Calculated properties

mBJ run on Ge3Si5 (Cm), at 6 GPa finished: calculated minimum direct band gap = 1.146 eV
LDA run on C (R-3) finished: calculated minimum direct band gap = 4.954 eV; vs measured: C (diamond, Fd-3m): smallest direct gap 7.02 eV (single crystal, 295 K, type IIb, optical)
PBE0@PBE run on InGaAl2Se6 (Pm), shear strain of +1.5% between the [001] and [010] directions finished: calculated minimum direct band gap = 2.446 eV
PBEsol run on ScBi3O6 (P-3m1) finished: calculated minimum direct band gap = 1.355 eV
LDA (VWN) run on MgZnNBr (R3m), at 0.5 GPa finished: calculated minimum direct band gap = 1.310 eV
r2SCAN run on CdMgSSe (Pmm2) finished: calculated minimum direct band gap = 2.242 eV
PBE run on HfSi3O8 (C2), +0.8% uniaxial strain parallel to [001] finished: calculated minimum direct band gap = 5.088 eV
HSE06 run on Ga2SeS, two-dimensional crystal, uniaxially strained by +2% along a shortest lattice vector finished: calculated minimum direct band gap = 2.860 eV
HSE06@PBE run on YBiIn2O6 (P-3m1), under biaxial strain of +3% in the (0001) plane finished: calculated minimum direct band gap = 3.760 eV
r2SCAN run on MgZnPI (P3m1), at 2 GPa finished: calculated minimum direct band gap = 1.354 eV
HSE06@PBE run on cubic perovskite RbZnF3, under biaxial strain of +2% in the (110) plane, other dimensions fixed finished: calculated minimum direct band gap = 7.172 eV
PBE run on GeS, two-dimensional crystal finished: calculated minimum direct band gap = 0.668 eV
mBJ run on SrPbZr2O6 (Pmm2) finished: calculated minimum direct band gap = 4.413 eV
B3LYP run on Sc2Ge2S5 (P-3m1) finished: calculated minimum direct band gap = 2.001 eV
HSE06 run on Ga2AlBN4 (Cm) finished: calculated minimum direct band gap = 3.108 eV
PBEsol run on C5HfN8 (I-4) finished: calculated minimum direct band gap = 1.464 eV